DFT results

1. pristine (0001) facet of β-phase Si3N4, surface N atom (bonded to 2 Si, and to C of the adsorbate; 0.2 Å below the adsorbate-free surface's top heavy atom) beside reacted HCOOH (split into OH (on Si) and CHO (on N and Si)), areal coverage of 0.67 per square nanometer: r2SCAN+rVV10 (remark: the surface is metastable, as it has a lower form; other products may be lower) bond length N-Si 1.82 Å, bond length N-C (to the adsorbate) 1.32 Å